Within r2SCAN+rVV10, C7H5NO5 [#2] is found to have a C 2p orbital occupancy per atom of 2.6, a C 2p-band center vs. VBM (occupied states) of -4.95 eV, a H 1s orbital occupancy per atom of 0.6, a H 1s-band center vs. VBM (occupied states) of -6.37 eV, an O 2p orbital occupancy per atom of 4.5 and an O 2p-band center vs. VBM (occupied states) of -3.93 eV.